DFT results

1. InGaAs2 (Cmmm): GGA-PBEsol ΔEf -0.2 eV per atom
2. Pt₆Ag₂Zn (Fmmm): GGA-PBEsol ΔEf -0.1 eV per atom
3. La₄Ag₃AuSi₄ (Imm2): PET-OMAD-S (machine-learned potential) ΔEf -0.7 eV per atom
4. Cd₂Zn₃S₃Se₂ (Imm2): r²SCAN ΔEf -0.9 eV per atom
5. BaRh2In (P63/mmc): r²SCAN+D3(BJ)-ATM ΔEf -0.4 eV per atom
6. CaYCuTe₃ (P2₁/m): r²SCAN-L (remark: doubtful: it includes the strain energy of another functional's geometry) ΔEf -1.3 eV per atom
7. CsInVCl₆ (P312): DFT-LDA (remark: not the ground state; doubtful: it includes the strain energy of another functional's geometry) ΔEf -1.5 eV per atom
8. GeSeS (Pc): r²SCAN+D3(BJ) ΔEf -0.4 eV per atom
9. MoFeRhNi (I-4m2): r²SCAN (remark: doubtful: it includes the strain energy of another functional's geometry) ΔEf -0.1 eV per atom
10. La₂PtNiZn₄ (Amm2): mBEEF (remark: doubtful: it includes the strain energy of another functional's geometry) ΔEf -0.6 eV per atom
11. Y₆In₂N (Fm3̄m): PET-OMat-S (machine-learned potential) ΔEf -0.7 eV per atom
12. MgZr₅ScSn (Amm2): PET-OMat-S (machine-learned potential) ΔEf -0.2 eV per atom